DFT results

According to DD-PBE0 on HSE06 geometries, Hg on Ga's site in zinc-blende GaP [F-43m] (charge 0, spin 1/2, about Cs symmetry, nucleus: P with 3 Ga at 2.32 to 2.35 Å and 1 Hg at 2.48 Å, 4.05 Å from the atom with the most spin, mean of 2 alike) (remark: probably depends on the cell's size; sensitive to the k-mesh; the isotropic part lacks core polarization) has an A_iso(³¹P) of 7.88 MHz and a ³¹P anisotropic hyperfine coupling constant b (A∥ = a + 2b) of 20.2 MHz.